crystal & space group & theory & result \\
\hline
NaSc2PaO6 & R3 & DFT-HSE06 & calculated band gap 5.21 eV \\
Cs$_{2}$Rb$_{3}$KF$_{6}$ & C2/m, No. 12 & DFT-r2SCAN & electron density of states mass 0.47 m_e; effective density of conduction states at 300 K 8.1e+18 per cm³; distance to the next conduction band 0.77 eV; hole mass 3.4 m_e; hole density of states mass 11 m_e; effective density of valence states at 300 K 9.4e+20 per cm³ \\
PbU2S5 & P21/c & DFT-r2SCAN & elastic constant (C11) 84.5 GPa; elastic constant (C12) 25.1 GPa; elastic constant (C13) 42.6 GPa; elastic constant (C22) 87.9 GPa; elastic constant (C23) 34.8 GPa; elastic constant (C33) 98.7 GPa \\
Hg$_{2}$PuCl$_{8}$ & P-1, No. 2 & r2SCAN+rVV10 shifted to the HSE06 gap & refractive index at long wavelengths 1.98; electronic permittivity 3.91; refractive index at 589 nm 2.08; birefringence at long wavelengths 0.172; birefringence at 589 nm 0.210; onset of direct absorption at 1 per μm 2.26 eV \\